{"formula": "hexagonal aluminum nitride (11-20) grown on tetragonal Ga2AsP(100) [zincblende (110)]", "xc": "r²SCAN+rVV10 with HSE06 band edges", "barrier height for holes going from AlN to Ga2AsP [eV]": -2.31, "barrier height for electrons going from Ga2AsP to AlN [eV]": 1.58}
{"formula": "cubic strontium sulfide (100) grown on cubic silicon(100), fit 3", "xc": "r²SCAN+rVV10 with HSE06 band edges", "barrier height for holes going from SrS to Si [eV]": -1.71, "barrier height for electrons going from Si to SrS [eV]": 0.594}
{"formula": "C2/c Y2MoO6(100) on Pm-3m SrTiO3(100)", "xc": "r²SCAN+rVV10 with HSE06 band edges", "barrier height for holes going from Y2MoO6 to SrTiO3 [eV]": 0.138, "barrier height for electrons going from SrTiO3 to Y2MoO6 [eV]": 0.134}
{"formula": "R-3c Al2O3(0001) on P-3m1 BaMg2Bi2(0001)", "xc": "r²SCAN+rVV10 with HSE06 band edges", "barrier height for holes going from Al2O3 to BaMg2Bi2 [eV]": -5.07, "barrier height for electrons going from BaMg2Bi2 to Al2O3 [eV]": 2.56}
{"formula": "rhombohedral molybdenum disulfide (0001) grown on hexagonal YCuO2(11-20)", "xc": "r²SCAN+rVV10 with HSE06 band edges", "barrier height for holes going from MoS2 to YCuO2 [eV]": -0.202, "barrier height for electrons going from YCuO2 to MoS2 [eV]": -2.72}
{"formula": "R-3m KPrS2(0001) on P63/mmc WSe2(0001)", "xc": "r²SCAN+rVV10 with HSE06 band edges", "remark": "4f levels left out", "barrier height for holes going from KPrS2 to WSe2 [eV]": 0.732, "barrier height for electrons going from WSe2 to KPrS2 [eV]": 2.39}
{"formula": "cubic cadmium selenide (110) grown on orthorhombic rubidium trisulfide (100)", "xc": "r²SCAN+rVV10 with HSE06 band edges", "barrier height for holes going from CdSe to Rb2S3 [eV]": -0.317, "barrier height for electrons going from Rb2S3 to CdSe [eV]": -1.32}
{"formula": "Pnnm PtO2(100) on Pnma YCrO3(001), fit 2", "xc": "r²SCAN+rVV10 with HSE06 band edges", "barrier height for holes going from PtO2 to YCrO3 [eV]": 0.658, "barrier height for electrons going from YCrO3 to PtO2 [eV]": -1.66}